First-principles data

Compound & Space group & Case & Functional & Remark & Result \\
\hline
amorphous In-Zn-O with In:Zn = 1:5 & - & Zn atom (bonded to 4 O; 2.50 Å from the defect) at an O vacancy holding two H (charge +2; as one H on metal and a hydroxyl; the missing O was bonded to 2 In and 2 Zn; nearest metals Zn at 1.8 Å, In at 2.4 Å, In at 2.4 Å, Zn at 2.8 Å and Zn at 3.6 Å) & LAK on r2SCAN geometries & such values missed their lab check; a learned potential made the glass; the sign means little, as η is near 1 & zinc-67 quadrupolar coupling C_Q -20.5 MHz \\
bixbyite In2O3 & Ia-3 & Re on In's site, on the In site with 6 O neighbours at a mean 2.18 Å, net spin 2 μB at charge +2 and 3 μB at charge +1, in a metastable form at charge +2 & HISS + one-dimensional multiphonon theory with HSE06 coupling & the host also self-traps holes; from an extrapolated curve; the repulsion is overstated; depends on where the coupling is taken; such values missed their lab check badly, and real capture can be far faster & direct multiphonon hole capture cross-section at room temperature, charge state +1 7.6e-24 cm² \\
MFM capacitor at 0 V (ferroelectric: Pca21 Hf0.5Zr0.5O2 (111), both electrodes: Rh (111)) & - & 6 cation planes thick, ordered alloy, fcc Rh strained to fit the film, abrupt single-domain model, polarization counted from cubic fluorite, with 1/2 H added for each outermost cation at its top interface & PBEsol on r2SCAN+rVV10 geometries & not checked against measurements; such voltages were far off in lab checks, mostly with the wrong sign & V_built-in (top-electrode minus bottom-electrode electron barrier, zero electric displacement) 0.03 V \\
VN & P-6m2 & Bi migration by the vacancy mechanism, on N's site, paired with a vacancy of N & RPBE on r2SCAN geometries & not checked against measurements; a structure wasn't relaxed in its final electronic state; an upper bound; activation energies built on it missed their lab check & migration energy for three-dimensional diffusion 3.89 eV; E_saddle,max (solute hops) − E_min (solute–vacancy pair) 1.53 eV \\
(101)-oriented α-cristobalite SiO2 with a single-silanol surface concentration of 4.9 × 10¹⁴ cm⁻² & - & Si atom (in C6H18ClGaSbSi2; bonded to 3 C and Sb; one of 2 alike) of the adsorbed product of the step O-GaCl2* + Sb(SiMe3)3 → O-GaCl(Sb(SiMe3)2)* + SiMe3Cl (earlier: GaCl3 monomer binds at O-H and loses Cl as HCl), coverage 0.61 per nm² & HSE06 ΔSCF on r2SCAN+rVV10 geometries & its lab check passed, but had no case like this; the product may have lower forms; less sure, as electrons probably drifted into a level that the hole pulls down & Si 2p3/2 BE (vs. E_vac of the adsorbate-free surface, one-point calibration to experiment) 105.51 eV; Si 2p3/2 chemical shift referenced to the substrate's own Si 2p3/2 line -3.18 eV \\
clean p(2×2)-reconstructed Si0.5Ge0.5(100) surface with asymmetric dimers & - & surface Si atom (bonded to 2 Si and Ge, and to O of the adsorbate; 0.7 Å below the adsorbate-free surface's top heavy atom) beside intact adsorbed iPrOH, coverage 0.82 per nm² & r2SCAN ΔSCF on r2SCAN+rVV10 geometries & one random arrangement of the alloy & Si 2p3/2 BE (vs. E_vac of the adsorbate-free surface, one-point calibration to experiment) 105.05 eV; Si 2p3/2 chemical shift referenced to the substrate's own Si 2p3/2 line 0.85 eV; Si 2p3/2 initial-state shift vs. the substrate line 0.66 eV; Si 2p3/2 core-level shift from the substrate line (final-state part only) 0.19 eV \\
interstitial C near the interface of nitrided SiO2 on the polar faces of 4H-SiC & - & 0.6 Å into the amorphous SiO2 from interface 2, the C face, (000-1), of 4H-SiC against nitrided SiO2, bonded to 1 C + 1 O at charge +2, bonded to 1 C + 1 O + 1 Si at charge -2 & hybrid DFT (HSE06) & one site in one model; the defect moves or rebonds away from this site & net spin magnetic moment in charge state -2 0.00 μ_B; closest-neighbor bond length of the C atom, to another C, charge state -2 1.494 Å; q_IAO(C), charge state -2 -0.54 e \\
SnO2 in the amorphous state & - & reaction Sn-O + NH3 → Sn-NH2 + H-O of one molecule with one Sn-O bond, at one 2.12 Å bond picked as typical, with the attacked Sn bonded to 6 O, and the leaving O to 4 Sn at angles of 95°, 100° and 117° to the bond & rev-vdW-DF2 on r2SCAN+rVV10 geometries & barely checked against measurements; a learned potential made the glass; other bonds change too; probably about 0.2 eV too low, to judge by coupled cluster on molecules; the search is unsure in glasses with a metal & reaction barrier measured from the free molecule and the empty glass 2.89 eV \\
magnesia & Fm-3m & pair made of a N dopant on an O site and a Na dopant on a Mg site (N_O–Na_Mg), charge -1, spin 1/2, about C4v symmetry, nucleus: Na with 5 O at 2.19 to 2.22 Å and 1 N at 2.21 Å, part of the defect, 2.21 Å from the atom with the most spin & r2SCAN on HSE06 geometries & - & ²³Na quadrupolar coupling constant CQ 1.57 MHz; spin density integrated over the atom's Voronoi cell 0.033 electrons \\
Ca-Ti co-doped h-BN-like Al0.75Sc0.25N (8.33% Ca, 8.33% Ti of cation sites), constrained to be planar & - & stress-free, one quasi-random Al28Sc12Ti4Ca4N48 cell & r2SCAN+rVV10 & not checked against measurements & lattice parameter a 3.465 Å; cell length c 4.329 Å \\
Ni(111) with its terrace covered by 4.8 Cl per nm² & - & etch step *NiCl + *Cl → NiCl2(g) (the Ni is an adatom, and takes Cl from the terrace), 0.83 nm² cell & RPBE//r2SCAN+rVV10 & not checked against measurements; another form of the site takes a further ligand with no barrier; the saddle may be that of another motion & activation energy 0.08 eV; backward barrier from the adsorbed product state 0.33 eV \\
amorphous In-Ga-O with In:Ga = 1:2 & - & In atom (bonded to 5 O; to 6 O without the defect; 2.06 Å from the defect) at an O vacancy (charge +2; the missing O was bonded to 1 In and 2 Ga; nearest metals Ga at 1.8 Å, In at 2.1 Å, Ga at 2.6 Å, Ga at 3.2 Å and In at 3.3 Å) & HSE06 on r2SCAN geometries & such values missed their lab check, which had only other elements; a learned potential made the glass; includes a lasting rearrangement of the glass & quadrupole coupling constant C_Q of ¹¹⁵In -282 MHz \\
monoclinic hafnia & - & pair made of a Nb dopant on a Hf site and H at an interstitial site (Nb_Hf–H_i), charge +1, spin 1/2, about C1 symmetry, nucleus: Nb with 7 O at 2.05 to 2.20 Å and 1 H at 2.33 Å, part of the defect and with the most spin & r2SCAN on HSE06 geometries & transition-metal guests' couplings missed their lab check; the orbital term is left out, and may be large; in a test radical the isotropic part was over 25% off the all-electron value & axial part (A∥ − A_iso)/2 of the niobium-93 hyperfine tensor -91.4 MHz \\
nitrogen substituting for oxygen near the interface of amorphous HfO2 on amorphous In2O3 & - & 2.3 Å into the amorphous In2O3 from interface 1 & TASK & one site in one model; a metastable level in HSE06; the glass itself may hold the carrier; includes a wider rearrangement of the stack; an unsure charge correction; its depth differs with its charge; the same calculation in HSE06 missed its lab check & (+7/+6) charge transition level above the VBM of amorphous In2O3 0.32 eV \\
amorphous In-Ga-Zn oxide (In:Ga:Zn = 2:3:1) & - & Ga atom (bonded to 4 O; 3.96 Å from the defect) at an O vacancy holding one H (charge -1; as H on metal; the missing O was bonded to 3 In and 1 Ga; nearest metals Ga at 2.0 Å, In at 2.3 Å, In at 2.3 Å, In at 2.4 Å and Ga at 2.8 Å) & DFT (r2SCAN) & such values missed their lab check; a learned potential made the glass; it may ionize in a larger cell; metals trap two of the electrons, and in HSE06 such forms are almost never as stable as charge +1; includes a lasting rearrangement of the glass & nuclear quadrupole coupling constant C_Q of ⁷¹Ga 18.4 MHz; EFG tensor asymmetry 0.62 \\
transition state no. 3 for the aqueous hydrolysis of the Si-N bond in the SiCN cluster model SiF3-NHSi(CH3)3 by H2O & - & 3 further explicit waters, in pure water, associative path; at this point: H transfer & B3LYP-D4/C-PCM & - & silicon–nitrogen separation along the bond to the leaving group 1.773 Å; imaginary frequency magnitude 543 cm^-1 \\